First-principles data

formula; symmetry; case; method; remark; G0W0-corrected r2SCAN minimum direct band gap [eV]; r2SCAN-based G0W0 direct–fundamental gap difference [eV]
Cs2CaSnCl6; P4; start: r²SCAN; G0W0 from r²SCAN; -; 4.68; 0.05
aluminium monotelluride; P6_3/mmc, #194; start: r²SCAN; G0W0 from r²SCAN; -; 2.95; 1.00
BeCN2; Cmc2_1, #36; start: r²SCAN; G0W0 from r²SCAN; -; 3.99; 1.49
K4Pr2Se3S4; P2, #3; start: r²SCAN; G0W0 from r²SCAN; 4f levels left out; 2.40; 0.20